Relaxed structures from a DFT study of Zn on Hf's site near the interface of amorphous HfO2 on amorphous In3GaZn2O8

They can include metastable forms and reference structures, such as a clean host or a free molecule. Learned potentials proposed many of the starting structures, and made any amorphous part.

A periodic cell (Ga10Hf39In30O160Zn21), relaxed in r2SCAN:
260
Lattice="11 0 0 0 11 0 0 0 26.6804" pbc="T T T"
O 4.364 5.741 0.34
In 1.729 9.262 0.26
O 5.077 0.028 0.538
Ga 0.85 4.09 0.748
O 3.471 8.264 0.743
O 10.518 5.403 0.916
In 9.648 1.837 0.952
Zn 5.062 1.895 1.096
O 0.403 7.802 1.14
O 7.016 5.31 1.426
Zn 6.913 7.398 1.422
O 7.423 9.657 1.477
O 8.858 7.348 1.597
In 9.618 9.398 1.789
O 0.59 2.622 1.925
O 0.702 10.228 1.906
In 1.89 0.963 1.985
O 1.947 5.062 1.988
In 4.865 9.509 1.96
In 3.659 6.514 2.114
Zn 7.216 0.439 2.228
In 8.89 5.264 2.341
O 3.574 2.169 2.431
Zn 5.928 4.134 2.448
Ga 0.731 6.462 2.41
O 9.23 0.414 2.482
O 6.427 2.289 2.517
O 9.146 3.201 2.773
O 5.393 7.613 2.767
O 3.133 10.417 2.94
Zn 3.027 3.81 3.298
O 2.113 7.341 3.309
O 4.605 5.025 3.474
O 5.795 10.722 3.53
O 10.506 5.921 3.672
In 1.533 9.255 3.696
Zn 4.248 0.861 3.836
O 10.258 9.092 3.888
Zn 7.747 2.428 3.969
In 10.997 3.385 3.988
O 7.883 5.619 4.246
O 0.687 1.279 4.268
In 9.942 0.129 4.513
In 5.768 6.578 4.664
In 9.235 7.379 4.664
O 1.856 3.954 4.793
O 7.278 8.089 4.903
O 8.005 0.697 4.956
In 6.635 9.949 5.31
O 3.496 1.353 5.49
O 9.789 3.649 5.648
O 7.048 3.095 5.69
O 3.838 6.916 5.673
O 1.844 9.321 5.753
Ga 8.092 4.646 5.855
In 1.535 1.145 6.229
In 2.611 5.272 6.215
O 4.738 9.719 6.32
O 6.298 5.497 6.376
O 10.648 0.039 6.521
O 9.902 7.928 6.549
Ga 3.348 8.478 6.511
Ga 4.256 0.419 6.901
Zn 5.5 3.594 6.868
In 7.627 1.423 6.97
Zn 0.314 9.171 6.973
O 7.442 10.354 7.206
O 5.56 1.586 7.422
O 8.81 5.311 7.448
O 3.829 4.234 7.499
O 1.016 5.519 7.477
In 10.571 3.97 7.674
O 2.732 0.298 7.9
O 0.849 2.25 7.922
Ga 9.132 7.053 7.931
O 9.075 2.32 8.092
Zn 6.356 6.059 8.189
O 2.825 8.086 8.24
In 10.312 0.575 8.57
O 7.526 7.553 8.745
O 6.328 4.075 8.804
O 0.492 9.758 8.854
Zn 1.463 6.716 8.974
In 7.021 9.667 9.096
O 10.399 7.01 9.275
Zn 5.413 1.299 9.435
Zn 2.128 1.92 9.351
In 2.643 9.777 9.512
In 4.311 4.449 9.565
O 4.98 10.369 9.591
O 7.283 1.196 9.716
O 9.047 10.028 9.728
In 8.006 3.346 9.763
O 10.031 4.228 9.799
O 5.27 6.42 9.841
O 3.977 2.429 9.887
O 2.639 5.623 10.224
Ga 10.5 8.79 10.24
O 10.422 1.197 10.53
O 2.301 0.437 10.73
O 1.319 7.997 10.68
Ga 9.785 5.897 10.771
In 6.996 7.061 11.031
In 3.747 7.161 11.134
O 1.639 2.928 11.19
O 7.992 5.248 11.18
O 6.676 9.109 11.183
In 8.518 0.547 11.272
O 9.155 7.65 11.323
O 3.539 9.138 11.543
In 10.589 3.028 11.612
Ga 5.149 10.107 11.581
Zn 0.76 0.376 11.845
O 8.479 2.681 11.778
In 3.558 1.903 11.935
O 4.064 4.061 12.089
In 2.029 4.755 12.104
O 10.798 9.681 12.055
O 5.431 0.887 12.233
O 10.868 5.231 12.156
O 5.391 6.765 12.559
In 1.326 8.322 12.758
Zn 8.014 4.19 12.919
O 2.581 6.567 13.136
In 9.126 8.778 13.099
O 8.128 10.724 13.114
O 10.763 1.46 13.151
Ga 4.97 5.101 13.28
O 2.584 0.952 13.552
O 5.198 9.833 13.626
O 1.179 3.855 13.923
O 6.386 4.124 13.854
O 10.694 7.481 13.85
Zn 5.845 8.034 14.047
O 7.706 7.697 14.067
Hf 6.321 0.426 14.254
Hf 10.964 5.557 14.344
Zn 3.383 10.331 14.349
O 9.225 4.515 14.392
O 2.233 8.763 14.601
Zn 9.689 0.65 14.658
Hf 1.147 1.953 14.684
O 4.289 5.311 14.999
O 5.192 1.965 15.102
Hf 3.107 7.014 15.339
O 0.432 10.916 15.372
O 8.001 0.449 15.481
O 10.365 2.368 15.644
Zn 8.274 6.771 15.601
O 4.864 7.98 15.72
Hf 5.775 3.935 15.831
O 1.466 5.868 15.766
O 5.695 10.705 16.085
O 2.408 2.324 16.203
O 9.969 5.959 16.219
O 3.056 10.686 16.293
O 7.481 2.878 16.389
Hf 9.256 3.865 16.43
O 6.925 5.499 16.391
Hf 1.31 9.714 16.727
Hf 4.29 1.204 16.815
O 7.629 7.968 17.078
O 2.35 7.822 17.169
O 4.458 3.519 17.331
Hf 5.795 9.006 17.262
Hf 7.799 0.988 17.401
O 10.731 8.304 17.398
O 0.175 4.136 17.537
Hf 0.629 6.432 17.59
O 9.528 10.755 17.707
Hf 2.117 3.366 17.872
O 5.931 1.427 18.111
O 9.287 2.176 18.228
O 8.675 4.733 18.222
Hf 7.07 6.092 18.339
Hf 8.991 8.898 18.387
O 7.215 10.113 18.444
O 5.326 7.392 18.46
O 1.321 10.68 18.498
O 3.381 1.862 18.649
O 4.451 9.915 18.568
O 2.163 5.245 18.676
O 0.941 2.206 19.095
Hf 10.557 0.619 19.243
O 6.047 4.729 19.234
Hf 5.252 2.896 19.445
Hf 10.148 3.731 19.425
O 10.717 5.928 19.486
O 8.344 7.233 19.516
Hf 3.716 8.168 19.542
O 1.59 7.794 19.827
O 10.051 9.521 20.02
Hf 2.606 0.678 20.114
Zn 5.836 10.53 20.135
O 6.933 2.547 20.457
Hf 1.565 5.827 20.626
O 3.657 6.433 20.612
O 4.593 1.087 20.721
O 9.887 1.993 20.699
O 8.784 4.534 20.728
O 2.776 9.767 20.841
O 0.694 0.232 21.012
O 0.545 4.028 21.035
O 5.043 8.794 20.998
Hf 9.321 6.395 21.138
O 4.367 3.693 21.151
Hf 0.732 9.129 21.227
O 7.256 10.626 21.382
O 2.357 1.955 21.719
O 0.12 7.007 21.891
Hf 7.546 3.546 22.009
Hf 0.38 2.173 22.076
O 8.068 7.637 22.123
Hf 4.409 5.48 22.24
O 6.436 5.251 22.368
O 2.276 5.663 22.544
Hf 4.22 2.137 22.63
Hf 8.181 9.577 22.648
Hf 3.914 9.162 22.659
O 10.232 9.45 22.791
O 1.973 8.584 22.875
O 4.239 0.055 23.145
O 8.857 5.362 23.09
O 6.246 2.4 23.246
O 8.935 2.63 23.287
O 4.78 7.358 23.337
O 4.052 4.045 23.634
O 0.632 0.686 23.729
O 0.476 3.268 23.82
Hf 7.265 6.622 23.806
Hf 1.361 6.871 23.832
O 7.233 8.687 24.26
O 8.62 10.944 24.265
Hf 9.759 4.205 24.539
O 3.237 1.849 24.574
Hf 7.55 1.728 24.686
Hf 10.514 10.262 24.678
O 6.148 0.233 24.948
O 10.933 5.919 24.91
O 3.753 9.223 24.905
O 5.771 5.787 25.006
O 2.8 6.3 25.082
Hf 4.145 0.15 25.286
Hf 1.202 1.898 25.274
O 0.579 8.51 25.254
O 8.083 3.524 25.511
O 8.402 6.318 25.496
Hf 3.877 4.309 25.6
Hf 4.491 7.377 25.598
Hf 7.287 9.901 26.069
O 10.859 0.576 26.202
O 10.627 3.132 26.203
O 9.289 9.163 26.218
O 2.194 3.507 26.307
Zn 6.782 4.695 26.302
O 5.32 3.15 26.359
Hf 10.04 7.128 26.355
O 2.397 0.328 26.531
O 6.043 8.302 26.57
O 7.941 0.975 26.666

A periodic cell (Ga10Hf39In30O160Zn21, charge -1, net moment 1 μB), relaxed in r2SCAN:
260
Lattice="11 0 0 0 11 0 0 0 26.6804" pbc="T T T"
O 4.343 5.737 0.335
In 1.72 9.25 0.258
O 5.057 0.028 0.536
Ga 0.853 4.082 0.743
O 3.465 8.257 0.742
In 9.644 1.832 0.948
O 10.517 5.392 0.923
Zn 5.065 1.895 1.089
O 0.399 7.791 1.138
O 7.008 5.306 1.432
Zn 6.911 7.396 1.435
O 7.425 9.65 1.481
O 8.857 7.338 1.604
In 9.616 9.392 1.793
O 0.592 2.612 1.919
O 0.703 10.219 1.903
In 1.891 0.954 1.983
O 1.944 5.051 1.991
In 4.868 9.505 1.957
In 3.656 6.505 2.118
Zn 7.221 0.435 2.232
In 8.885 5.258 2.346
O 3.572 2.165 2.427
Ga 0.727 6.452 2.408
O 9.237 0.41 2.482
O 6.426 2.285 2.515
Zn 5.926 4.128 2.458
O 9.147 3.196 2.769
O 5.383 7.609 2.771
O 3.132 10.41 2.94
Zn 3.026 3.801 3.305
O 2.109 7.335 3.304
O 4.6 5.021 3.477
O 5.795 10.719 3.529
O 10.507 5.916 3.675
In 1.534 9.249 3.699
Zn 4.25 0.857 3.834
O 10.262 9.089 3.89
Zn 7.748 2.431 3.973
In 10.995 3.385 3.99
O 7.884 5.62 4.244
O 0.689 1.279 4.267
In 9.944 0.128 4.516
In 5.767 6.583 4.672
In 9.236 7.376 4.67
O 1.856 3.949 4.799
O 7.282 8.1 4.878
O 8.007 0.697 4.954
In 6.638 9.953 5.313
O 3.498 1.35 5.486
O 9.786 3.656 5.644
O 7.042 3.099 5.684
O 3.833 6.919 5.675
O 1.841 9.308 5.755
Ga 8.08 4.652 5.863
In 1.537 1.159 6.232
In 2.606 5.273 6.226
O 4.739 9.717 6.318
O 6.31 5.518 6.376
O 10.653 0.043 6.521
Ga 3.348 8.478 6.52
O 9.894 7.939 6.553
Ga 4.256 0.418 6.904
Zn 5.492 3.596 6.883
In 7.621 1.431 6.97
Zn 0.315 9.174 6.98
O 7.45 10.356 7.205
O 5.559 1.579 7.424
O 8.815 5.318 7.449
O 3.82 4.246 7.511
O 1.005 5.539 7.472
In 10.572 3.982 7.672
O 2.725 0.299 7.891
O 0.851 2.263 7.92
Ga 9.133 7.059 7.94
O 9.074 2.33 8.086
Zn 6.351 6.068 8.19
O 2.83 8.097 8.251
In 10.31 0.58 8.57
O 7.526 7.563 8.748
O 6.329 4.082 8.808
O 0.493 9.763 8.857
Zn 1.464 6.728 8.978
In 7.021 9.682 9.1
O 10.401 7.023 9.282
Zn 5.411 1.309 9.441
Zn 2.12 1.943 9.361
In 2.638 9.795 9.519
In 4.307 4.462 9.572
O 4.968 10.378 9.589
O 7.284 1.196 9.708
O 9.051 10.033 9.732
In 8.012 3.357 9.76
O 10.039 4.241 9.799
O 5.269 6.43 9.842
O 3.978 2.442 9.889
O 2.64 5.646 10.232
Ga 10.507 8.799 10.257
O 10.425 1.21 10.521
O 2.301 0.456 10.73
O 1.32 8.013 10.7
Ga 9.794 5.91 10.778
In 7.004 7.073 11.026
In 3.752 7.183 11.134
O 1.645 2.961 11.19
O 7.999 5.262 11.169
O 6.656 9.109 11.171
In 8.527 0.564 11.267
O 9.159 7.664 11.335
In 10.596 3.037 11.609
O 3.532 9.156 11.566
Ga 5.145 10.123 11.58
O 8.48 2.696 11.771
Zn 0.763 0.391 11.859
In 3.552 1.917 11.94
O 4.061 4.082 12.086
In 2.027 4.785 12.114
O 10.803 9.696 12.07
O 5.426 0.897 12.225
O 10.869 5.247 12.169
O 5.4 6.781 12.556
In 1.343 8.349 12.782
Zn 8.039 4.214 12.914
In 9.133 8.801 13.109
O 8.092 10.717 13.079
O 10.781 1.5 13.152
O 2.6 6.598 13.16
Ga 4.979 5.116 13.27
O 2.581 0.978 13.558
O 5.195 9.843 13.635
O 6.393 4.124 13.818
O 1.206 3.914 13.949
O 10.709 7.509 13.864
Zn 5.862 8.051 14.043
O 7.719 7.707 14.072
Hf 6.34 0.419 14.246
O 9.214 4.58 14.4
Hf 10.972 5.593 14.373
Zn 3.383 10.362 14.35
Zn 9.726 0.705 14.691
Hf 1.143 2.009 14.697
O 2.237 8.766 14.667
O 4.308 5.318 14.996
O 5.205 1.958 15.079
Hf 3.149 7.012 15.364
O 0.446 10.93 15.366
O 8.033 0.428 15.456
Zn 8.282 6.758 15.597
O 10.401 2.41 15.668
O 4.892 7.995 15.719
Hf 5.81 3.916 15.797
O 1.482 5.93 15.814
O 5.736 10.722 16.106
O 2.429 2.371 16.21
O 9.992 5.97 16.239
O 3.066 10.733 16.278
O 7.495 2.844 16.367
Hf 9.256 3.881 16.434
O 6.952 5.472 16.381
Hf 1.334 9.742 16.677
Hf 4.318 1.224 16.816
O 7.641 7.952 17.079
O 4.543 3.482 17.313
O 2.482 7.825 17.29
Hf 5.807 9.012 17.285
Hf 7.815 0.962 17.383
O 10.779 8.297 17.385
O 0.166 4.138 17.572
Hf 0.619 6.418 17.64
O 9.554 10.719 17.678
Hf 2.087 3.353 17.895
O 5.952 1.392 18.157
O 8.655 4.679 18.226
O 9.273 2.116 18.266
Hf 7.082 6.041 18.346
O 5.303 7.376 18.427
Hf 9.009 8.871 18.359
O 7.241 10.102 18.45
O 4.409 9.874 18.544
O 1.347 10.656 18.485
O 3.39 1.877 18.651
O 2.178 5.236 18.697
O 0.933 2.17 19.089
Hf 10.565 0.584 19.229
O 5.982 4.795 19.284
Hf 3.567 8.098 19.301
Hf 5.284 2.946 19.432
Hf 10.095 3.693 19.428
O 10.689 5.887 19.513
O 8.345 7.216 19.514
O 1.478 7.754 19.777
O 10.043 9.508 20.012
Hf 2.643 0.639 20.08
Zn 5.941 10.727 20.062
O 6.905 2.515 20.485
Hf 1.533 5.795 20.638
O 3.606 6.518 20.62
O 4.584 1.075 20.723
O 9.903 1.933 20.718
O 8.785 4.506 20.767
O 2.84 9.68 20.789
O 4.976 8.897 20.893
O 0.744 0.173 20.996
O 0.55 3.99 21.029
O 4.328 3.688 21.132
Hf 9.297 6.371 21.141
Hf 0.705 9.096 21.208
O 7.251 10.582 21.429
O 2.364 1.918 21.694
O 0.1 6.981 21.907
Hf 7.512 3.509 22.004
Hf 0.401 2.142 22.061
O 8.032 7.618 22.12
Hf 4.398 5.469 22.181
O 6.418 5.23 22.369
O 2.268 5.649 22.544
Hf 4.212 2.122 22.612
Hf 3.872 9.126 22.668
Hf 8.18 9.558 22.665
O 10.239 9.436 22.785
O 1.945 8.576 22.868
O 4.2 0.024 23.137
O 8.848 5.367 23.117
O 6.218 2.381 23.272
O 8.907 2.611 23.299
O 4.824 7.378 23.268
O 4.046 4.05 23.61
O 0.645 0.665 23.727
O 0.462 3.242 23.807
Hf 7.253 6.605 23.804
Hf 1.34 6.854 23.829
O 7.239 8.659 24.289
O 8.62 10.928 24.284
Hf 9.745 4.181 24.531
O 3.243 1.846 24.569
Hf 7.537 1.715 24.692
Hf 10.517 10.25 24.674
O 6.139 0.205 24.948
O 10.925 5.898 24.919
O 3.736 9.201 24.894
O 5.75 5.787 25.005
O 2.807 6.309 25.056
Hf 4.137 0.136 25.274
Hf 1.2 1.891 25.268
O 0.575 8.494 25.25
O 8.081 3.507 25.529
O 8.38 6.306 25.522
Hf 3.885 4.303 25.575
Hf 4.487 7.372 25.612
Hf 7.291 9.886 26.074
O 10.854 0.57 26.195
O 10.63 3.124 26.2
O 9.296 9.151 26.227
O 2.193 3.512 26.288
Zn 6.789 4.704 26.301
O 5.321 3.15 26.35
Hf 10.026 7.11 26.36
O 2.389 0.314 26.518
O 6.025 8.303 26.59
O 7.931 0.963 26.672

A periodic cell (Ga10Hf39In30O160Zn21, charge -1, net moment 1 μB), relaxed in r2SCAN:
260
Lattice="11 0 0 0 11 0 0 0 26.6804" pbc="T T T"
O 4.362 5.752 0.344
In 1.733 9.28 0.262
O 5.096 0.035 0.531
O 3.469 8.274 0.745
Ga 0.851 4.101 0.754
O 10.521 5.417 0.905
In 9.648 1.843 0.954
Zn 5.08 1.899 1.102
O 0.404 7.818 1.144
O 7.02 5.312 1.424
Zn 6.912 7.399 1.414
O 7.428 9.678 1.477
O 8.858 7.357 1.589
In 9.615 9.408 1.789
O 0.597 2.632 1.928
O 0.703 10.241 1.905
In 1.895 0.974 1.989
O 1.947 5.074 1.99
In 4.875 9.514 1.953
In 3.661 6.523 2.117
Zn 7.224 0.437 2.276
In 8.896 5.274 2.335
O 3.583 2.175 2.434
Ga 0.734 6.475 2.409
O 9.239 0.424 2.485
O 6.44 2.293 2.518
Zn 5.941 4.138 2.46
O 9.154 3.21 2.76
O 5.395 7.618 2.764
O 3.136 10.421 2.93
Zn 3.033 3.817 3.298
O 2.115 7.354 3.306
O 4.608 5.03 3.468
O 5.788 10.72 3.538
O 10.509 5.929 3.667
In 1.533 9.267 3.692
Zn 4.244 0.86 3.843
O 10.258 9.093 3.884
Zn 7.767 2.447 3.973
In 0 3.385 3.992
O 7.885 5.617 4.235
O 0.692 1.276 4.268
In 9.942 0.129 4.517
In 5.767 6.582 4.667
In 9.235 7.378 4.663
O 1.858 3.961 4.786
O 8.002 0.694 4.942
O 7.281 8.097 4.875
In 6.633 9.946 5.316
O 3.491 1.341 5.496
O 9.776 3.639 5.636
O 7.036 3.095 5.678
O 3.829 6.912 5.664
O 1.839 9.321 5.747
Ga 8.073 4.649 5.856
In 1.531 1.128 6.236
In 2.603 5.268 6.228
O 4.736 9.706 6.318
O 6.307 5.513 6.369
O 10.642 0.026 6.517
O 9.893 7.924 6.549
Ga 3.341 8.471 6.507
Ga 4.252 0.405 6.91
Zn 5.488 3.583 6.875
In 7.614 1.423 6.957
Zn 0.313 9.158 6.974
O 7.451 10.347 7.202
O 5.558 1.566 7.421
O 8.812 5.302 7.442
O 3.819 4.233 7.504
O 0.994 5.515 7.467
In 10.561 3.959 7.671
O 2.722 0.276 7.896
O 0.84 2.239 7.914
Ga 9.122 7.043 7.93
O 9.064 2.308 8.08
Zn 6.342 6.047 8.189
O 2.813 8.076 8.229
In 10.291 0.558 8.567
O 7.515 7.544 8.737
O 6.325 4.06 8.8
O 0.479 9.746 8.849
Zn 1.455 6.702 8.971
In 7.013 9.658 9.093
O 10.386 6.998 9.275
Zn 5.412 1.286 9.439
Zn 2.109 1.91 9.356
In 2.63 9.759 9.517
In 4.305 4.432 9.566
O 4.975 10.357 9.584
O 7.281 1.177 9.72
O 9.037 10.008 9.725
In 8.001 3.323 9.765
O 10.019 4.209 9.795
O 5.263 6.404 9.842
O 3.971 2.411 9.88
O 2.635 5.613 10.215
Ga 10.487 8.773 10.238
O 10.406 1.185 10.519
O 2.291 0.42 10.729
O 1.315 7.993 10.67
Ga 9.768 5.875 10.765
In 6.987 7.044 11.031
In 3.742 7.141 11.142
O 1.629 2.92 11.164
O 7.975 5.226 11.174
O 6.663 9.087 11.175
In 8.518 0.529 11.28
O 9.136 7.626 11.326
O 3.539 9.121 11.536
In 10.585 3.002 11.625
Ga 5.146 10.092 11.579
Zn 0.744 0.35 11.842
O 8.47 2.662 11.78
In 3.541 1.881 11.928
O 10.772 9.659 12.041
O 4.06 4.043 12.078
In 2.019 4.736 12.087
O 10.858 5.215 12.143
O 5.418 0.87 12.236
O 5.387 6.743 12.566
In 1.313 8.308 12.745
Zn 8 4.171 12.916
O 10.764 1.441 13.15
O 2.574 6.544 13.118
In 9.114 8.762 13.1
O 8.092 10.694 13.106
Ga 4.959 5.075 13.28
O 2.582 0.949 13.553
O 5.193 9.809 13.626
O 10.691 7.465 13.838
O 1.167 3.833 13.895
O 6.375 4.1 13.858
O 7.696 7.689 14.082
Zn 5.832 8.013 14.06
Hf 6.318 0.399 14.254
Hf 10.955 5.537 14.326
Zn 3.368 10.323 14.326
O 9.206 4.512 14.385
O 2.246 8.742 14.566
Zn 9.703 0.649 14.698
Hf 1.129 1.945 14.69
O 4.277 5.279 14.998
O 5.189 1.942 15.126
Hf 3.09 6.994 15.323
O 0.423 10.877 15.362
O 7.998 0.446 15.478
Zn 8.274 6.742 15.596
O 10.395 2.366 15.675
O 1.469 5.814 15.744
O 4.854 7.944 15.736
Hf 5.767 3.916 15.835
O 5.696 10.673 16.088
O 2.442 2.344 16.186
O 9.982 5.95 16.19
O 3.036 10.679 16.266
O 7.476 2.865 16.396
Hf 9.261 3.847 16.418
O 6.906 5.484 16.398
Hf 1.304 9.709 16.724
Hf 4.278 1.151 16.81
O 2.294 7.794 17.113
O 7.643 7.919 17.1
Hf 5.787 8.973 17.277
Hf 7.795 0.978 17.404
O 4.492 3.556 17.399
O 10.716 8.292 17.395
O 0.158 4.136 17.547
Hf 0.613 6.416 17.555
O 9.534 10.749 17.706
Hf 2.086 3.364 17.854
O 5.921 1.405 18.136
O 8.682 4.734 18.203
O 9.261 2.157 18.268
Hf 7.133 6.068 18.341
Hf 8.994 8.898 18.386
O 7.216 10.095 18.43
O 5.359 7.354 18.5
O 4.428 9.864 18.527
O 1.312 10.683 18.504
O 3.355 1.846 18.625
O 2.167 5.234 18.663
O 0.928 2.209 19.096
Hf 10.543 0.625 19.246
O 6.11 4.689 19.346
Hf 5.174 2.884 19.416
Hf 10.128 3.736 19.419
O 10.738 5.958 19.485
O 8.352 7.237 19.528
Hf 3.785 8.19 19.598
O 1.646 7.817 19.861
O 10.062 9.506 20.026
Hf 2.59 0.681 20.111
Zn 5.885 10.582 20.159
O 6.942 2.712 20.39
Hf 1.584 5.836 20.601
O 3.679 6.406 20.604
O 4.609 1.122 20.7
O 9.883 2.01 20.716
O 8.796 4.572 20.728
O 2.793 9.803 20.87
O 0.688 0.246 21.013
O 0.546 4.042 21.033
O 5.063 8.831 21.041
Hf 9.348 6.423 21.134
O 4.343 3.703 21.151
Hf 0.75 9.141 21.229
O 7.345 10.697 21.378
O 2.361 1.958 21.718
O 0.138 7.025 21.901
Hf 0.382 2.199 22.071
Hf 7.579 3.639 22.056
O 8.096 7.651 22.139
Hf 4.4 5.496 22.245
O 6.429 5.291 22.383
O 2.28 5.672 22.54
Hf 4.221 2.162 22.625
Hf 8.201 9.607 22.634
Hf 3.931 9.188 22.675
O 10.252 9.465 22.799
O 1.989 8.601 22.888
O 4.255 0.087 23.148
O 8.83 5.348 23.096
O 6.274 2.421 23.198
O 8.955 2.66 23.292
O 4.767 7.368 23.362
O 4.066 4.052 23.642
O 0.635 0.705 23.733
O 0.486 3.288 23.826
Hf 7.26 6.665 23.818
Hf 1.368 6.886 23.82
O 7.219 8.725 24.254
O 8.633 10.967 24.259
O 3.233 1.869 24.575
Hf 9.772 4.222 24.552
Hf 7.564 1.741 24.671
Hf 10.521 10.277 24.678
O 6.153 0.268 24.943
O 10.929 5.942 24.899
O 3.765 9.252 24.918
O 5.779 5.805 25.019
O 2.797 6.307 25.086
Hf 4.152 0.178 25.288
Hf 1.206 1.912 25.275
O 0.584 8.526 25.261
O 8.079 3.544 25.5
O 8.405 6.359 25.492
Hf 3.875 4.323 25.605
Hf 4.489 7.389 25.599
Hf 7.283 9.926 26.073
O 10.871 0.587 26.208
O 10.626 3.142 26.208
O 9.288 9.182 26.215
O 2.193 3.522 26.312
Zn 6.774 4.697 26.303
O 5.313 3.157 26.361
Hf 10.045 7.151 26.352
O 2.408 0.347 26.538
O 7.955 0.994 26.645
O 6.04 8.318 26.576
